Computed values

[DFT (r2SCAN)] Nb2Ni3Si in #212: energy of formation = -0.5 eV per atom
[DFT (r2SCAN)] Sc8N7 in Fm-3m: energy of formation = -2.0 eV per atom
[DFT (r2SCAN)] CrPaO5 in P21/c: energy of formation = -2.9 eV per atom
[DFT (r2SCAN)] InSi23 in #223: energy of formation = 0.1 eV per atom
[r2SCAN+rVV10] RbKTi4W10Bi2 in P4mm, no spin: energy of formation = -0.1 eV per atom
[r2SCAN+D4] Al2SbSe in R3m: energy of formation = -0.4 eV per atom
[DFT (r2SCAN)] AgVOF4 in #14: energy of formation = -2.5 eV per atom
[DFT (PBEsol)] Ti4CuAu3 in #99: energy of formation = -0.4 eV per atom
[DFT (r2SCAN)] Rh2AgSn in #225: energy of formation = -0.3 eV per atom
[DFT (r2SCAN)] Sm4Re3Al5 in #5, without spin polarization: energy of formation = -0.4 eV per atom
[r2SCAN+rVV10] RuC2O2I2 in #15: energy of formation = -0.7 eV per atom
[DFT (r2SCAN)] CrMnPt2 in P4/mmm: energy of formation = -0.6 eV per atom